DFT results

crystal, case, functional, remark, longitudinal surface stress along the 3.77 Å edge of the surface cell (negative if compressive) [N/m], "surface stress f_⊥ (perpendicular to the 3.77 Å cell edge, positive for tension) [N/m]", magnitude of the surface stress f_xy (x along the 3.77 Å cell edge) [N/m]
a free-standing (100) film of 4 cation layers cut from anatase (I41/amd) TiO2, bare, r²SCAN+rVV10, not checked against measurements, 1.66, 0.15, 0.00